First-principles data

formula	system	functional	enthalpy relative to the I-43d structure [meV/atom]
gamma-N4Si3	at 4 gigapascals	PBE+D3	-46.29